{"compound": "Zr₄Ti₄ZnAg₃", "space_group": "I4mm, #107", "method": "AM05", "N(E) within ~0.4 eV of EF [states/eV per atom]": 0.939}
{"compound": "Co5Al6", "space_group": "Immm", "method": "r2SCAN+rVV10", "N(E) within ~0.4 eV of EF [states/eV per atom]": 0.393}
{"compound": "HfZrPt₁₂In₂", "space_group": "I4/mmm, #139", "system": "biaxially strained by +4.5% in the (110) plane", "method": "HSE06", "N(E) within ~0.4 eV of EF [states/eV per atom]": 0.339, "energy relative to the unstrained structure [meV per atom]": 41.68, "average of the two in-plane principal stresses (tension taken as positive) [GPa]": 9.096}
{"compound": "In₃S₄", "space_group": "Fd-3m, #227", "system": "+2% (001) biaxial strain, out-of-plane dimension fixed", "method": "TASK", "N(E) within ~0.4 eV of EF [states/eV per atom]": 0.338}
{"compound": "SrY2S3", "space_group": "P-3m1", "system": "P3m1 order with 17% unlike pairs", "method": "HSE06", "remark": "doubtful: a label or description may not fit the structure that was computed", "N(E) within ~0.4 eV of EF [states/eV per atom]": 0.277}
{"compound": "skutterudite LaOs₄As₁₂", "system": "uniaxial strain ε = -0.8% along [111]", "method": "optB88-vdW", "N(E) within ~0.4 eV of EF [states/eV per atom]": 0.586}
{"compound": "V2MoSe6", "space_group": "P-1", "system": "C2/m order", "method": "LDA", "N(E) within ~0.4 eV of EF [states/eV per atom]": 0.472}
{"compound": "InGaBi2", "space_group": "Amm2", "method": "r²SCAN", "N(E) within ~0.4 eV of EF [states/eV per atom]": 0.105}
{"compound": "HfTa₂TiO₈", "space_group": "P2/m, #10", "method": "PBEsol+SOC", "N(E) within ~0.4 eV of EF [states/eV per atom]": 0.414, "largest single-site spin moment (m_max) [Bohr magnetons]": 0.813, "largest magnitude of the atomic orbital moment μL [Bohr magnetons]": 0.046}
{"compound": "Ag₈SbP₂", "space_group": "C2/m, #12", "method": "PBEsol", "N(E) within ~0.4 eV of EF [states/eV per atom]": 0.237}
{"compound": "TaTiNbW₄Cr", "space_group": "R-3m, #166", "system": "R-3m atomic arrangement with 0% mixed pairs", "method": "r2SCAN+rVV10", "N(E) within ~0.4 eV of EF [states/eV per atom]": 0.791, "E − E(R3m ordering) [meV per atom]": 0.198}
{"compound": "Ba₄TiRu₃O₁₂", "space_group": "R-3m, #166", "system": "at 5 gigapascals", "method": "AM05", "N(E) within ~0.4 eV of EF [states/eV per atom]": 0.477, "spin polarisation in the vicinity of the Fermi level [%]": -10.41, "largest single-site spin moment (m_max) [Bohr magnetons]": 0.643}
{"compound": "Mn₅Ga₂Ge", "space_group": "I-4m2, #119", "system": "+2% (001) biaxial strain, out-of-plane dimension fixed", "method": "HSE12s", "remark": "not the ground state; doubtful: the cells may be in different spin or electronic states, so their differences needn't come from the stated change", "N(E) within ~0.4 eV of EF [states/eV per atom]": 0.407, "largest single-site spin moment (m_max) [Bohr magnetons]": 4.199}
{"compound": "Ti₃Pt₁₂Cu", "space_group": "P4/mmm, #123", "method": "HSE06", "N(E) within ~0.4 eV of EF [states/eV per atom]": 0.453}
{"compound": "Cu9In2Ge", "space_group": "P4/mmm", "system": "+2% biaxial strain in the (110) plane", "method": "BEEF-vdW", "N(E) within ~0.4 eV of EF [states/eV per atom]": 0.334, "energy relative to the unstrained structure [meV per atom]": 5.841, "average of the two in-plane principal stresses (tension taken as positive) [GPa]": 3.154}
{"compound": "Ti₅NbCu₆", "space_group": "Immm, #71", "method": "r²SCAN", "N(E) within ~0.4 eV of EF [states/eV per atom]": 0.946}
{"compound": "W₆Mo₃Cr₃C₇N₅", "space_group": "P1, #1", "system": "biaxially strained by +1% in the (001) plane", "method": "r2SCAN+SOC", "N(E) within ~0.4 eV of EF [states/eV per atom]": 0.340}
{"compound": "La₄Pd₃Rh", "space_group": "P-1, #2", "system": "biaxially strained by +1% in the (001) plane", "method": "r²SCAN", "N(E) within ~0.4 eV of EF [states/eV per atom]": 0.683, "energy relative to the unstrained structure [meV per atom]": 1.274, "average of the two in-plane principal stresses (tension taken as positive) [GPa]": 0.794}
{"compound": "Pb₄P₅N₃", "space_group": "R3, #146", "method": "LDA", "N(E) within ~0.4 eV of EF [states/eV per atom]": 0.351}
{"compound": "Fe6SiC2F6", "space_group": "P-31m", "system": "on the lattice of Ti6SiC2F6", "method": "rev-vdW-DF2", "N(E) within ~0.4 eV of EF [states/eV per atom]": 0.692, "spin polarisation in the vicinity of the Fermi level [%]": -69.15, "largest single-site spin moment (m_max) [Bohr magnetons]": 2.081}
{"compound": "TiNi₃Si₂", "space_group": "C2/m, #12", "method": "r²SCAN", "N(E) within ~0.4 eV of EF [states/eV per atom]": 0.612}
{"compound": "MgCdRh8Zn4Si2", "space_group": "I4/mmm", "method": "r²SCAN", "N(E) within ~0.4 eV of EF [states/eV per atom]": 0.313, "polycrystalline shear modulus in the Voigt-Reuss-Hill approximation [GPa]": 89.62, "Young's modulus (Voigt–Reuss–Hill average) [GPa]": 232.7, "elastic stiffness coefficient c11 [GPa]": 306.2, "elastic stiffness coefficient c12 [GPa]": 145.7, "elastic stiffness coefficient c13 [GPa]": 142.1}
{"compound": "GaSb", "space_group": "Pa-3, #205", "system": "+1.6% (111) biaxial strain, out-of-plane dimension fixed", "method": "PBEsol", "N(E) within ~0.4 eV of EF [states/eV per atom]": 0.210, "energy relative to the unstrained structure [meV per atom]": 4.589, "average of the two in-plane principal stresses (tension taken as positive) [GPa]": 1.817}
{"compound": "Sn₄Se₅Te₃", "space_group": "P3m1, #156", "system": "at the lattice parameters of W₄Se₅Te₃", "method": "vdW-DF2", "N(E) within ~0.4 eV of EF [states/eV per atom]": 0.564}
{"compound": "CrIr₂Ni₉", "space_group": "P4/mmm, #123", "system": "at the lattice parameters of CrFe₂Ni₉", "method": "HSE06", "N(E) within ~0.4 eV of EF [states/eV per atom]": 0.405, "spin polarisation in the vicinity of the Fermi level [%]": -29.79, "largest single-site spin moment (m_max) [Bohr magnetons]": 3.288}
{"compound": "NbMoSe₅", "space_group": "P2₁/m, #11", "system": "at the lattice parameters of NbCrSe₅", "method": "LDA", "N(E) within ~0.4 eV of EF [states/eV per atom]": 0.292}
{"compound": "TiCr₂TaC₂", "space_group": "P6₃/mmc, #194", "method": "HSEsol", "remark": "doubtful: the cells may be in different spin or electronic states, so their differences needn't come from the stated change", "N(E) within ~0.4 eV of EF [states/eV per atom]": 0.540}
{"compound": "Ti2Co4GaAl", "space_group": "I-4m2", "method": "PBEsol", "N(E) within ~0.4 eV of EF [states/eV per atom]": 0.703, "spin polarisation in the vicinity of the Fermi level [%]": 15.00, "largest single-site spin moment (m_max) [Bohr magnetons]": 0.454, "energy difference ΔE with respect to the P4/mmm arrangement having 100% dissimilar-atom pairs [meV per atom]": 96.94}
{"compound": "Ag₂CuAsS₄", "space_group": "Ama2, #40", "method": "r²SCAN", "N(E) within ~0.4 eV of EF [states/eV per atom]": 0.521, "E − E(I-4 ordering) [meV per atom]": 106.4}
{"compound": "Pt₂NiPdSe₈", "space_group": "P-1, #2", "system": "at the lattice parameters of Pt₂NiPdS₈", "method": "HSE06", "N(E) within ~0.4 eV of EF [states/eV per atom]": 0.266}
{"compound": "CuTa₃Nb₂Ru₆", "space_group": "P4mm, #99", "method": "PBEsol", "N(E) within ~0.4 eV of EF [states/eV per atom]": 0.760, "polycrystalline shear modulus in the Voigt-Reuss-Hill approximation [GPa]": 70.92, "Young's modulus (Voigt–Reuss–Hill average) [GPa]": 194.2, "elastic stiffness coefficient c11 [GPa]": 333.9, "elastic stiffness coefficient c12 [GPa]": 215.5, "elastic stiffness coefficient c13 [GPa]": 215.5}
{"compound": "Ni₅In₂", "space_group": "Cccm, #66", "system": "biaxially strained by +3% in the (001) plane", "method": "HSE06", "N(E) within ~0.4 eV of EF [states/eV per atom]": 0.506, "energy relative to the unstrained structure [meV per atom]": 18.08, "average of the two in-plane principal stresses (tension taken as positive) [GPa]": 6.879}